We ran r2SCAN+rVV10 on HfTiN2Cl2 (P21/m) and found that its ρ_calc is 5.66 g cm⁻³, its energy relative to the most stable decomposition products is 19 meV atom⁻¹ and its E_coh per atom is 5.99 eV per atom.
We ran r²SCAN on SrV2F6 (Fddd) and found that its ρ_calc is 3.80 g cm⁻³, its energy relative to the most stable decomposition products is 33 meV atom⁻¹ and its E_coh per atom is 5.23 eV per atom.
When CsNaBi3F11 (P1) is calculated with PBE, the ρ_calc is 5.36 g cm⁻³, the energy relative to the most stable decomposition products is 48 meV atom⁻¹ and the E_coh per atom is 3.87 eV per atom.
We ran PBE on Li2BaTe2 (P-3m1) and found that its ρ_calc is 4.27 g cm⁻³ and its energy relative to the most stable decomposition products is 16 meV atom⁻¹.